Relaxed structures from a DFT study of the etch step (*O)SiF3 + H(g) → *OH + SiF3(g) (H• breaking the last Si-O back bond, from the O side; once the site has reacted with 1 HF) on α-quartz SiO2(0001) with 9.7 geminal silanols per nm²

They can include metastable forms, forms that only their symmetry keeps from distorting, and reference structures, such as a clean host or a free molecule. Many lattices were held, and may come from another functional. Learned potentials proposed many of the starting structures, and made any amorphous part.

A slab (3 F, 28 H, 82 O and 35 Si atoms, net moment 1 μB), relaxed in r2SCAN+rVV10 with the first 56 atoms held:
148
Lattice="12.8783 0 0 -6.4392 11.153 0 0 0 25" pbc="T T F"
O 4.898 0.035 6
H 0.004 0.703 6.009
O 0.299 1.628 6
H 8.283 2.296 6.009
O 8.578 3.221 6
H 3.683 3.89 6.009
O 3.978 4.815 6
H -0.916 5.483 6.009
O -0.621 6.408 6
H 7.363 7.076 6.009
O 7.658 8.001 6
H 2.764 8.669 6.009
O 3.058 9.595 6
H -1.836 10.263 6.009
H 6.634 0.006 6.192
H 2.035 1.599 6.192
H 10.314 3.192 6.192
H 5.714 4.786 6.192
H 1.115 6.379 6.192
H -3.484 7.972 6.192
H 4.794 9.565 6.192
O 7.541 0.274 6.441
O 2.942 1.867 6.441
O -1.658 3.46 6.441
O 6.621 5.053 6.441
O 2.022 6.647 6.441
O -2.578 8.24 6.441
O 5.701 9.833 6.441
Si 4.106 0.968 7.098
Si -0.493 2.562 7.098
Si 7.786 4.155 7.098
Si 3.187 5.748 7.098
Si -1.413 7.341 7.098
Si 6.866 8.935 7.098
Si 2.267 10.528 7.098
O 9.677 0.513 7.697
O 5.077 2.107 7.697
O 0.478 3.7 7.697
O 8.757 5.293 7.697
O 4.157 6.887 7.697
O -0.442 8.48 7.697
O -5.042 10.073 7.697
O -0.869 1.538 8.291
O 7.41 3.131 8.291
O 2.81 4.724 8.291
O -1.789 6.317 8.291
O 6.49 7.911 8.291
O 1.891 9.504 8.291
O -2.709 11.097 8.291
Si 10.744 0.739 8.89
Si 6.144 2.333 8.89
Si 1.545 3.926 8.89
Si -3.054 5.519 8.89
Si 5.225 7.113 8.89
Si 0.625 8.706 8.89
Si -3.974 10.299 8.89
O 1.091 7.265 9.43
O 6.595 0.897 9.468
O 2.041 2.527 9.534
O 10.321 4.115 9.508
O 5.708 5.699 9.492
O -3.484 8.881 9.472
O 4.784 10.475 9.485
O 10.065 1.588 10.093
O 5.488 3.165 10.108
O 0.831 4.75 10.082
O 9.136 6.366 10.092
O 4.522 7.947 10.081
O -0.04 9.521 10.108
O -4.66 11.136 10.088
Si 0.779 6.255 10.644
Si 1.76 1.465 10.729
Si 10.041 3.079 10.719
Si 5.427 4.662 10.7
Si -3.777 7.865 10.694
Si 4.473 9.439 10.685
Si -0.137 11.026 10.683
O 4.841 0.03 11.33
O 3.946 4.859 11.328
O -0.671 6.48 11.309
O 3.001 9.672 11.314
O 0.294 1.686 11.375
O 8.591 3.332 11.385
O 7.65 8.128 11.353
O 7.433 0.142 11.814
O 6.542 4.909 11.849
O 1.917 6.509 11.76
O -2.65 8.096 11.831
O 5.571 9.656 11.849
O 2.865 1.622 11.9
O -1.705 3.274 11.864
Si 3.218 5.825 12.396
Si 2.309 10.615 12.43
Si -0.407 2.578 12.524
Si 7.847 4.22 12.519
Si -1.352 7.387 12.464
Si 6.901 9.003 12.491
Si 4.108 0.806 12.557
O 9.82 0.555 12.939
O 4.272 6.951 12.863
O -0.254 8.456 12.986
O 5.186 1.867 13.138
O 0.66 3.646 13.088
O 8.867 5.318 13.112
O -5.018 10.15 13.075
O 7.357 3.294 13.742
O 2.783 5.064 13.744
O -1.776 6.523 13.75
O 6.455 8.028 13.716
O -2.788 10.967 13.724
O -0.846 1.669 13.799
O 1.901 9.78 13.755
Si 10.721 0.849 14.247
Si 5.176 7.188 14.173
Si 6.139 2.405 14.322
Si 1.568 4.175 14.32
Si -2.979 5.607 14.344
Si 0.658 8.87 14.253
Si -4.2 10.379 14.496
O -2.169 4.301 14.871
O 4.833 10.605 14.929
O 1.478 7.674 14.996
H 4.343 9.282 15.032
O 6.948 1.253 15.136
H 5.385 5.026 15.13
O 5.551 5.999 15.129
H 3.192 8.018 15.113
O 4.17 8.239 15.106
F -3.375 9.127 15.122
H -1.225 9.715 15.117
H 5.805 10.499 15.124
O 2.382 3.078 15.176
H 10.273 3.486 15.184
H -0.325 4.913 15.249
O 0.626 5.137 15.249
H 1.076 6.795 15.198
H 6.571 0.365 15.298
H 8.875 1.556 15.318
O 9.841 1.711 15.306
H 2.104 2.159 15.324
H 4.255 3.213 15.276
O 5.22 3.385 15.259
O -0.268 9.749 15.272
F 2.145 0.585 15.403
F -5.584 9.899 15.395
H -3.994 7.225 15.526
O 9.157 6.302 15.588
H 4.53 0.766 16.61
